First-principles data

monoclinic hafnia, Ta on the Hf site (Ta_Hf), charge 0, spin 1/2, about C1 symmetry, nucleus: O with 1 Ta at 2.15 Å and 3 Hf at 2.15 to 2.24 Å, 2.15 Å from the atom with the most spin
functional: PBEsol on HSE06 geometries
¹⁷O A_iso: 1.49 MHz
anisotropic ¹⁷O hyperfine coupling constant b (A∥ = a + 2b): -3.66 MHz
Voronoi atomic spin population ρ: 0.040 electrons

low quartz (silicon dioxide), Ir on the Si site (Ir_Si), charge +2, spin 1/2, about C2 symmetry, nucleus: O with 2 Si at 1.58 to 1.63 Å, 3.89 Å from the atom with the most spin, mean of 2 alike
functional: DD-PBE0 on HSE06 geometries
¹⁷O A_iso: -0.23 MHz
anisotropic ¹⁷O hyperfine coupling constant b (A∥ = a + 2b): -0.78 MHz
¹⁷O quadrupolar coupling constant C_Q: -5.65 MHz
Voronoi atomic spin population ρ: 0.003 electrons